Simulation summary

formula & symmetry & functional & result \\
\hline
Mn3 O5 Y1 & P6$_{3}$/mmc & r²SCAN & formation enthalpy -2.51 eV per atom \\
Zn3O2Se & P1 & r²SCAN+rVV10 & mean atomic volume 15.3 Å3/atom \\